First-principles data

Formula	Case	Theory	Remark	Result
bare Al(111)	W atom (in C5O5W; bonded to 5 C, and to 3 Al of the surface) of the adsorbed product of the step W(CO)6 → W(CO)5* + CO*, coverage 0.91 per nm²	r2SCAN on r2SCAN+rVV10 geometries	the product may have lower forms	Bader effective charge of tungsten in the ground state 1.15 e; final-state partial charge on W from Bader analysis, including the charge of the core hole 0.77 e; extra electrons in the adsorbate's Bader volumes with the core hole relative to the ground state (overestimate of charge transfer) 0.92
an extra W atom in hydrogenated amorphous carbon (a-C:H) with 36% H	charge 0, mean over cells	r2SCAN	the glass is a bond-switching model; an electronic state is unsure	Bader charge of W at the transition state of migration 1.16 e; total spin magnetic moment at the top of the migration barrier 3 Bohr magnetons; nearest-neighbor distance of W at the transition state of migration 1.91 Å; host strain energy at the saddle point of the hop 4.54 eV
bare Ru(0001) surface	W atom (in Cl4W; bonded to 4 Cl, and to 3 Ru of the surface) of reacted WCl6 (split into Cl4W (on Ru) and 2 × Cl (on Ru)), at a coverage of 0.99/nm²	r2SCAN on r2SCAN+rVV10 geometries	other products may be lower	Bader effective charge of tungsten in the ground state 1.57 e; final-state partial charge on W from Bader analysis, including the charge of the core hole 1.14 e; ground-state μ_spin(W) 0.00 Bohr magnetons; local spin moment of W in the presence of the core hole 0.59 Bohr magnetons; extra electrons in the adsorbate's Bader volumes with the core hole relative to the ground state (overestimate of charge transfer) 1.24
W(110), with half a layer of O in threefold hollows (2×1)	surface W atom (bonded to H, 2 O and 10 W; 1.1 Å below the adsorbate-free surface's top heavy atom) beside the adsorbed product of the step N2H4 → NHNH2* + H* (N2H4 dissociates at a bond to H), coverage 0.88 per nm²	r2SCAN on r2SCAN+rVV10 geometries	the product may have lower forms	Bader effective charge of tungsten in the ground state 0.78 e; final-state partial charge on W from Bader analysis, including the charge of the core hole 0.21 e
an extra W atom in phosphosilicate glass with one P to eight Si	charge +1, mean over cells' lowest sites	r2SCAN	the glass is a bond-switching model	Bader effective charge of W, positive for electron loss 2.71 e; total magnetization 1 Bohr magnetons